First-principles data

We ran DFT (r2SCAN) on a (221) slab of Zn5Pd3 in Cmmm (outermost layer PdZn, subsurface PdZn3) and found that its outer atoms move out from slab middle (Zn) is 0.04 Å and its outer atoms move out from slab middle (Pd) is -0.20 Å.
We ran DFT (r2SCAN) on β-Li3TaO4 in C2/c and found that its cohesive energy with spin-orbit coupling is 5.66 eV/atom.
We ran DFT (r2SCAN) on Si as a dilute alloying solute in BiNi in Cmcm (remark: it replaces Bi; with a chemical potential of 0.0 eV for the replaced atom) and found that its heat of solution from its element is -0.36 eV.
When a neutral In vacancy defect in In2Zr in I4_1/amd (8e site (0, 0.25, 0.12), under In-rich conditions) is calculated with DFT (r2SCAN), the unrelaxed formation energy is 1.29 eV and the change of net moment is 0.0 μB.
When a (100) slab of LaSO4Cl in P2_1/c (outermost layer O, subsurface SO, from the bulk band edges) is calculated with DFT (r2SCAN), the ionization energy is 8.76 eV.
We ran r²SCAN with HSE06 band edges on Ga vacancy in GaAl2As3 in Cc (in the growth that favours it most) and found that its formation energy with Fermi level in mid gap is 2.61 eV.
We ran hybrid DFT (HSE06) on a (001) slab of HgNO3I in Pnma (outermost layer I, subsurface 2 O, from the bulk band edges) and found that its ionization energy is 7.35 eV.
We ran r²SCAN with HSE06 band edges on N at the S position in PdCuSbS3 in P2_12_12_1 (at (0.22, 0.13, 0.91) on Wyckoff site 4a, growth optimized to form this defect) and found that its formation energy with Fermi level at valence band top (charge +1) is 3.57 eV, its formation energy with Fermi level at valence band top (charge 0) is 3.48 eV and its formation energy with Fermi level at valence band top (charge -1) is 3.50 eV.
We ran hybrid DFT (HSE06) on the Ge self-interstitial in eulytite-type Bi4Ge3O12 and found that its transition level above valence band (+4/+2) is 2.06 eV, its transition level below conduction band (+4/+2) is 2.90 eV, its transition level above valence band (+2/0) is 2.85 eV, its transition level below conduction band (+2/0) is 2.11 eV, its transition level above valence band (0/-2) is 3.79 eV and its transition level below conduction band (0/-2) is 1.16 eV.
We ran hybrid DFT (HSE06) on Be at the Ga position neighboring Ca at the Ga position in GaN (remark: the host may rearrange around Be_Ga–Ca_Ga(+1); shallow levels aren't counted) and found that its highest stable charge is 1 e.
We ran DFT (r2SCAN) on a (100) slab of Pd2As in Cmc2_1 (outermost layer Pd2As, subsurface Pd2As) and found that its work function is 4.76 eV.
When the (001) surface of MgCdSn2As4 in I-4 (ending in half a plane of As over MgSn, from the bulk band edges) is calculated with hybrid DFT (HSE06), the ionization energy is 5.41 eV.
We ran r²SCAN+rVV10 with HSE06 band edges on I on Te's site in rock-salt PbTe in Fm-3m (remark: further charges may be stable) and found that its transition level above valence band (+1/0) is 1.15 eV and its transition level below conduction band (+1/0) is 0.00 eV.
We ran DFT (r2SCAN) on a (101) slab of ordered W0.75Mo0.25 in Immm (outermost layer half a layer of Mo, subsurface W) and found that its tensile surface stress averaged over directions is 3.7 N/m.
When Ta on Ti's site in 1T-TiS2 in P-3m1 is calculated with r²SCAN+rVV10 with HSE06 band edges, the transition level above valence band (+1/0) is 0.62 eV and the transition level below conduction band (+1/0) is 0.00 eV.
We ran DFT (r2SCAN) on a (100) slab of In2RhGd in Cmcm (outermost layer In2RhGd, subsurface In2RhGd) and found that its surface energy is 1.24 J/m².